Computed values

With rVV10, we obtain for PtMoSe4 [No. 10] (remark: not the ground state) a V/N of 22.3 A^3/atom.